We ran r2SCAN+rVV10 on P42/nmc tetragonal ZrO₂, Al on 6.25% of cation sites, compensating O vacancies on 1.56% of O sites (epitaxially strained to the (111) plane of the polar phase at +1% biaxial strain, in its own lowest-energy orientation, single Zr₃₀Al₂O₆₃ SQS) and found that its average QTAIM atomic charge of Al is 2.58 e, its average QTAIM atomic charge of Zr is 2.69 e and its average QTAIM atomic charge of O is -1.36 e. When Al,Nb-codoped polar orthorhombic HfO₂ (Pca2₁) with 12.5% Al and 12.5% Nb on the cation sites (zero stress, one Hf₂₄Al₄Nb₄O₆₄ special quasirandom structure (SQS)) is calculated with r2SCAN+rVV10, the average QTAIM atomic charge of Al is 2.60 e, the average QTAIM atomic charge of Hf is 2.73 e, the average QTAIM atomic charge of Nb is 2.88 e and the average QTAIM atomic charge of O is -1.36 e. We ran r2SCAN+rVV10 on Zr-doped rocksalt Al₀.₇₅Sc₀.₂₅N with Zr on 12.5% of cation sites and charge-compensating cation vacancies on 4.17% (zero stress, one Al₂₈Sc₁₂Zr₆N₄₈ special quasirandom structure (SQS)) and found that its average QTAIM atomic charge of Al is 2.52 e, its average QTAIM atomic charge of Sc is 1.89 e, its average QTAIM atomic charge of Zr is 2.34 e and its average QTAIM atomic charge of N is -2.24 e. When ZB AlN containing 8.33% calcium and 8.33% germanium (cation basis) (zero stress, one Al₄₀Ca₄Ge₄N₄₈ special quasirandom structure (SQS)) is calculated with r2SCAN+rVV10, the average QTAIM atomic charge of Al is 2.49 e, the average QTAIM atomic charge of Ge is 2.02 e, the average QTAIM atomic charge of Ca is 1.42 e and the average QTAIM atomic charge of N is -2.36 e.